DFT results

H-covered Si(001)-(2×1) with unrebonded SB step edges, apart from the reacting sites, reaction SiH2Cl2(g) → SiHCl2* + H* (dissociative adsorption) at two neighbouring atoms of a step's edge (bare Si and bare Si), 4.73 nm² cell by transition-state theory on r2SCAN+rVV10 (remark: this method missed its lab check on barriers; a spin crossing wasn't calculated) => log10 of the reaction rate per free site in s⁻¹ from the gas at 1 Torr and 400 °C 1.4, log10 of the reaction rate per free site in s⁻¹ from the gas at 1 Torr and 600 °C 1.5, log10 of the reaction rate per free site in s⁻¹ from the gas at 1 Torr and 800 °C 1.6, log10 of the reaction rate per free site in s⁻¹ from the gas at 1 Torr and 1000 °C 1.7, log10 k (s⁻¹) for barrier crossing from the adsorbed state, 400 °C 9.9, log10 k (s⁻¹) for barrier crossing from the adsorbed state, 600 °C 10.4